First-principles data

[r²SCAN] Mg5In2 in Ibam: width of the energy window where the principal components of Re ε differ in sign = 0.00 eV, CIELAB chroma = 2, perceptual lightness L* = 91, a* (CIE 1976 L*a*b*) = 0.00, b* = -2, lowest of the three principal plasma energies = 5.04 eV
[r²SCAN] In2 O1 Sc4 in I4/mmm: width of the energy window where the principal components of Re ε differ in sign = 0.00 eV, CIELAB chroma = 5, perceptual lightness L* = 73, a* (CIE 1976 L*a*b*) = 4, b* = 2, solar absorptivity of a planar surface = 47 %
[r²SCAN+D4] TiTeS in P3m1: width of the energy window where the principal components of Re ε differ in sign = 0.00 eV, CIELAB chroma = 9, perceptual lightness L* = 69, a* (CIE 1976 L*a*b*) = -8, b* = 4, lowest of the three principal plasma energies = 0.50 eV
[r²SCAN] Mg2 Pd5 Y1 in I4/mmm: width of the energy window where the principal components of Re ε differ in sign = 0.00 eV, CIELAB chroma = 4.6, perceptual lightness L* = 76, a* (CIE 1976 L*a*b*) = 2, b* = -4, lowest of the three principal plasma energies = 4.24 eV
[r²SCAN+D4] Br1 Se1 Ti1 in P21/m: width of the energy window where the principal components of Re ε differ in sign = 0.32 eV, CIELAB chroma = 9, perceptual lightness L* = 54, a* (CIE 1976 L*a*b*) = -1, b* = -9, solar absorptivity of a planar surface = 70 %
[r²SCAN] D03 Fe3Ge: width of the energy window where the principal components of Re ε differ in sign = 0.00 eV, CIELAB chroma = 9, perceptual lightness L* = 82.1, a* (CIE 1976 L*a*b*) = -2, b* = 9, lowest of the three principal plasma energies = 6.18 eV
[r²SCAN] Fe13 Ge2 in P-1: width of the energy window where the principal components of Re ε differ in sign = 0.00 eV, CIELAB chroma = 4, perceptual lightness L* = 78.3, a* (CIE 1976 L*a*b*) = 1, b* = 3, lowest of the three principal plasma energies = 3.97 eV
[r²SCAN] Cu2 Sc1 in I4/mmm: width of the energy window where the principal components of Re ε differ in sign = 0.00 eV, CIELAB chroma = 7, perceptual lightness L* = 72, a* (CIE 1976 L*a*b*) = 2, b* = -7, lowest of the three principal plasma energies = 4.11 eV
[r²SCAN] CrB-type LaGa in Cmcm: width of the energy window where the principal components of Re ε differ in sign = 0.00 eV, CIELAB chroma = 3, perceptual lightness L* = 80, a* (CIE 1976 L*a*b*) = -3, b* = -1, lowest of the three principal plasma energies = 2.20 eV
[r²SCAN] Bi3 Ca9 N2 in P-3m1: width of the energy window where the principal components of Re ε differ in sign = 0.00 eV, CIELAB chroma = 19, perceptual lightness L* = 56, a* (CIE 1976 L*a*b*) = -1, b* = -19, lowest of the three principal plasma energies = 1.90 eV
[r²SCAN] ordered NiGe0.5Si0.5 in P21/m: width of the energy window where the principal components of Re ε differ in sign = 0.00 eV, CIELAB chroma = 5, perceptual lightness L* = 78, a* (CIE 1976 L*a*b*) = -1, b* = 5, lowest of the three principal plasma energies = 4.74 eV
[r²SCAN] Y2AgAl3 in R-3m: width of the energy window where the principal components of Re ε differ in sign = 0.00 eV, CIELAB chroma = 4, perceptual lightness L* = 77, a* (CIE 1976 L*a*b*) = 2, b* = 3, lowest of the three principal plasma energies = 4.39 eV
[r²SCAN] Nb5 Rh1 in C2/m: width of the energy window where the principal components of Re ε differ in sign = 0.00 eV, CIELAB chroma = 5, perceptual lightness L* = 85, a* (CIE 1976 L*a*b*) = 0.00, b* = 5, lowest of the three principal plasma energies = 4.68 eV
[r²SCAN] Ca1 Sn1 Zn1 in P63mc: width of the energy window where the principal components of Re ε differ in sign = 0.00 eV, CIELAB chroma = 7, perceptual lightness L* = 85, a* (CIE 1976 L*a*b*) = -7, b* = 2, lowest of the three principal plasma energies = 1.32 eV
[r²SCAN] ditungsten carbide in P-31m: width of the energy window where the principal components of Re ε differ in sign = 0.00 eV, CIELAB chroma = 1, perceptual lightness L* = 76.8, a* (CIE 1976 L*a*b*) = 0.00, b* = 1, lowest of the three principal plasma energies = 5.03 eV
[r²SCAN] Ge1 Rh1 Sc1 in Pnma: width of the energy window where the principal components of Re ε differ in sign = 0.00 eV, CIELAB chroma = 4, perceptual lightness L* = 75, a* (CIE 1976 L*a*b*) = -3, b* = 2, lowest of the three principal plasma energies = 2.17 eV